a-In-Ga-O (cation ratio In:Ga = 1:2), O atom (bonded to 3 Ga; 3.42 Å from the defect) at interstitial H (charge -1; as H on metal; nearest metals Ga at 1.5 Å, Ga at 2.1 Å, In at 2.8 Å, Ga at 2.8 Å and In at 2.9 Å) by DFT-r2SCAN (remark: such values missed their lab check; a learned potential made the glass; usually not the lowest form at this charge) -> quadrupole coupling C_Q of ¹⁷O 4.22 MHz, field-gradient asymmetry η 0.24
Pca21 Y:HfO$_2$ (12.5% Y on the cation sublattice, 3.12% compensating V_O on the O sublattice, dopants filling adjacent (001) cation planes in sequence), stress-free Hf$_{28}$Y$_4$O$_{62}$ cell, monodomain, 1 = long axis, 3 = polarization direction with fluorite as the nonpolar reference by DFT-PBEsol (remark: not checked against measurements; a more distorted form of the stress-free polar phase is lower) -> piezoelectric constant e33 -1.05 C/m², piezoelectric constant e31 -1.02 C/m², piezoelectric constant e32 -1.01 C/m², piezoelectric constant e15 -0.04 C/m², piezoelectric constant e24 0.61 C/m²
IrSi deposition on the Si-terminated (011) face of IrSi (indexed with b < a < c) by thermal ALD with successive exposures to IrH(PF$_3$)$_4$, SiH$_4$ and H$_2$, doses: 10 Pa for 2 s then 100 Pa for 10 s then 100 Pa for 10 s, with 5 s purges by a mean-field microkinetic model on r2SCAN+rVV10//rev-vdW-DF2 (worse than guessing on published processes) (remark: this model missed its lab check; growth from the precursor alone may be false; some by-products' volatility is assumed; saturation is unsure, as dense layers rebuild the surface; no growth of IrSi, with solid SiP favoured; that may be false, as this functional puts deposition too far uphill) -> net Ir growth per cycle (300 °C) 0.00 atoms/nm², net Si growth per cycle (300 °C) 0.00 atoms/nm², net Ir growth per cycle (400 °C) 0.010 atoms/nm², net Si growth per cycle (400 °C) 0.017 atoms/nm²
non-crystalline In–Ga–Zn oxide with [In]:[Ga]:[Zn] = 1:3:6, Zn atom (bonded to 4 O; 3.79 Å from the defect) at an O vacancy (charge 0; the missing O was bonded to 1 Ga and 3 Zn; nearest metals Zn at 1.4 Å, Zn at 1.6 Å, Zn at 2.0 Å, Ga at 2.5 Å and Zn at 2.9 Å) by HSE06 on r2SCAN geometries (remark: such values missed their lab check; a learned potential made the glass) -> quadrupole coupling C_Q of ⁶⁷Zn 38.5 MHz